- 4H-SiC in P63mc, Sc on Si's site next to Sc on Si's site, 4H polytype, charge -1, spin 1/2, on the quasi-cubic site of Si and the quasi-cubic site of Si, about C1 symmetry: PBEsol on HSE06 geometries net spin on all the C atoms 0.83 electrons, net spin on all the Sc atoms 0.12 electrons, net spin on all the Si atoms 0.05 electrons